zinc blende boron phosphide (F-43m, cubic), B-site Y (YB), neutral, Y relaxed off-center; DFT-PBEsol (remark: from a small supercell, whose images affect the defect strongly); d(Y–P) for the 3 closest P neighboring Y or its starting site: 2.42 angstrom; longitudinal force constant between Y and each of the 3 nearest P atoms neighboring it or its starting site: 14.4 eV/Å²; d(Y–B) for the 3 closest B neighboring Y or its starting site: 2.60 angstrom; longitudinal force constant between Y and each of the 3 nearest B atoms neighboring it or its starting site: 3.2 eV/Å²; d(Y–P) for the 4th closest P atom among the neighbours of Y and of its initial site: 2.77 angstrom; Y–P bond-stretching force constant (4th closest P atom among the neighbours of Y and of its original site): 5.2 eV/Å²